- CH3CH2OH(ad) → CH2CH2OH(ad) + H(ad) on Cp/Rh(111) (Cp precoverage 1.9 × 10¹⁴ cm⁻²), slab cell with a surface area of 1.57 nm²: RPBE//rev-vdW-DF2 (remark: any barrier to entering the layer is left out) transition-state energy relative to the gas-phase reactant 1.29 eV
- amorphous Ga-Zn oxide (Ga:Zn = 5:1), O atom (neighbours Ga at 1.86 Å (which has 4 O), Ga at 1.86 Å (4 O), Ga at 1.97 Å (4 O); 2.4 Å from the defect) at an O vacancy (charge 0; the missing O was bonded to 3 Ga; nearest metals Ga at 1.4 Å, Ga at 1.6 Å, Ga at 2.0 Å, Ga at 2.8 Å and Zn at 3.1 Å): HSE06 ΔSCF on r²SCAN geometries (remark: not checked against measurements; a learned potential made the glass) core-electron binding energy shift ΔCEBE of O 1s from the O mean in the defect-free film 0.19 eV
- nickel (Fm-3m), vacancy-trapped iodine, FM order, CN(I–Ni) = 12: PBEsol on rescaled RPBE geometries (remark: not checked against measurements; the lowest interstitial has a host atom off its site, which may take a high barrier to reach; in the undisturbed crystal it would dissolve less, bind to vacancies more strongly and perhaps move faster; the small cell strains the interstitial, raising its energy) interstitial I–vacancy binding energy without zero-point correction (positive = attractive) 6.25 eV, ZPE-corrected binding energy Eb between interstitial I and the vacancy (RPBE ZPE, positive when binding is favourable) 6.25 eV
- reaction Ti(N(CH3)2)3(Cp)* → Ti(N(CH3)2)3* + (Cp)* on Si-terminated C54-TiSi2(111) precovered with 7.7 CH3 per nm², slab cell with a surface area of 1.82 nm²: harmonic transition-state theory on RPBE//rev-vdW-DF2 (remark: the surface itself rearranges; only an estimate, as no saddle converged; may be too fast, as any rise to the separated fragments isn't counted) log10 of the unblocked reaction probability per gas-surface encounter at 300 °C (no blocking by the layer) -31.8
- Ge(100)-(2×1), with one OH and one H on each dimer, and every OH on the same side of the row, adsorbed product of the step O-H* + ZrCp(NMe2)3 → O-Zr(C5H5)(NMe2)2* + HNMe2, coverage 0.78 per nm²: r²SCAN on r²SCAN+rVV10 geometries (remark: the product may have lower forms) change in vacuum level on adsorption (after minus before) -0.39 eV
- bare monoclinic HfO2(001), surface Hf atom (bonded to 6 O, and to O of the adsorbate; 1.1 Å below the adsorbate-free surface's top heavy atom) beside intact adsorbed N2O, coverage 0.95 per nm²: HSE06 ΔSCF on r²SCAN+rVV10 geometries (remark: its lab check passed, but had no case like this; the surface is metastable, as it has a lower form; less sure for a transition metal in a compound) Hf 4f7/2 chemical shift referenced to the substrate's own Hf 4f7/2 line 0.20 eV
- C-type yttria, V(Y)-mediated Ga(Y) diffusion, path: the lowest for long-range travel, charge -3: DFT (PBEsol) (remark: not checked against measurements) migration barrier Em 2.20 eV
- wurtzite gallium(III) nitride, Pt(i) center, charge +1, spin 1/2, about C1 symmetry, nucleus: Ga with 4 N at 1.92 to 1.98 Å and 1 Pt at 2.65 Å, 2.65 Å from the atom with the most spin: PBEsol on HSE06 geometries (remark: the isotropic part lacks core polarization) gallium-69 contact hyperfine constant -19.0 MHz, b(⁶⁹Ga) (axial hf term, A∥ = a + 2b) 0.55 MHz
- amorphous Ga-Zn-O with Ga:Zn = 1:5, Zn atom (bonded to 4 O; 3.87 Å from the defect) at an O vacancy holding one H (charge +1; as H on metal; the missing O was bonded to 4 Zn; nearest metals Zn at 1.9 Å, Zn at 2.0 Å, Zn at 2.0 Å, Zn at 2.4 Å and Zn at 3.1 Å): r2SCAN meta-GGA (remark: such values missed their lab check; a learned potential made the glass) ⁶⁷Zn NMR quadrupolar coupling parameter C_Q -13.8 MHz, quadrupole asymmetry parameter η 0.72
- Ta diffusion along the (10-12)[1-210] symmetric tilt grain boundary in hcp Ru: RPBE (remark: the same calculation in r2SCAN missed its lab check) segregation energy relative to the most stable site in bulk Ru (negative = favourable) -0.48 eV
- reaction Co(tmeda)Cl2* → CoCl2* + tmeda* on Co/Si-terminated CoSi(100) precovered with 20.5 Co per nm², 1.56 nm² cell, tmeda: tetramethylethylenediamine: harmonic transition-state theory on optB88-vdW//rev-vdW-DF2 (remark: the same calculation in rev-vdW-DF2 missed its lab check on clean surfaces' barriers; only an estimate, as no saddle converged; may be too fast, as any rise to the separated fragments isn't counted) log10 of the fraction of gas-phase collisions with the surface that lead to reaction at 300 °C 0.0
- a-InGaZnO4 functionalized with OH at 6.9 groups/nm², C atom (in C2H6AlO; bonded to 2 H, C and Al) of the adsorbed product of the step O-AlEt2* + H2O → O-AlEt(OH)* + C2H6 (earlier: AlEt3 monomer binds at O-H and loses Et as C2H6), adsorbate coverage of 0.86 per nm²: r²SCAN+rVV10 (remark: one small patch, and a learned potential made the glass; the surface is metastable, as it has a lower form; the product may have lower forms) C–H bond length 1.10 Å, r(C-C) 1.54 Å, C–Al bond length 1.96 Å, height along the surface normal, measured from the adsorbate-free slab's topmost heavy atom 1.8 Å
- intermediate in the aqueous cleavage of the Mo-O bond of MoO2(OH)-OMoO2OH (a cluster model of MoO3) by HF2⁻ with NH4⁺, 3 further explicit waters, etchant at 1 mol/L, its parts already together, a path on which the metal first binds the new group; at this point: with the bond whole and a new group other than water on the metal: B3LYP-D4/C-PCM angle between the newly bound group and the leaving group at the reaction center 149 degrees
- gas-phase addition Mo((CH3)3CN)2Cl2 + BCl3 → Mo(BCl2NC(CH3)3)((CH3)3CN)Cl3: PBE0-D3(BJ)//ωB97X-D3(BJ) (remark: not checked against measurements) Δ‡H at 298 K (singlet PES, referenced to separated reactants) 8.4 kJ mol⁻¹
- GeO2 in non-crystalline form, reaction Ge-O + NH3 → Ge-NH2 + H-O of one molecule with one Ge-O bond, single typical site: bond length 1.77 Å, Ge under attack with 4 O neighbors, departing O with 2 Ge neighbors and a bond angle of 113°: rev-vdW-DF2 on r²SCAN+rVV10 geometries (remark: barely checked against measurements; a learned potential made the glass; other bonds change too; probably about 0.2 eV too low, to judge by coupled cluster on molecules; includes the molecule's move from another atom, where it may react more easily; the attacked bond doesn't fully break) energy barrier relative to the most stable pre-reaction complex at the bond 2.11 eV
- beta-gallium(III) oxide, Sr(Ga) center, charge +2, spin 3/2, on the Ga site with 6 O at a mean 2.00 Å, about Cs symmetry, nucleus: O with 3 Ga at 1.92 to 2.07 Å, 5.18 Å from the atom with the most spin: HSE06 hybrid DFT (remark: a lower, rearranged state exists; a state with opposed spins is lower; the ground state is unsure) smallest-magnitude principal value of the ¹⁷O hyperfine tensor -4.45 MHz, oxygen-17 hyperfine interaction tensor eigenvalue with the middle absolute value -4.53 MHz, largest-magnitude principal value of the ¹⁷O hyperfine tensor -74.7 MHz, A_iso^core(¹⁷O) 20.2 MHz